{"compound": "O dangling bond (backed by one Si) near the interface of SiO2 on Si(110)", "system": "within non-crystalline SiO₂, 5.8 Å from interface no. 1", "method": "r2SCAN", "remark": "one site in one model; shallow levels aren't counted", "most stable charge state over the full Si bandgap [e]": -1}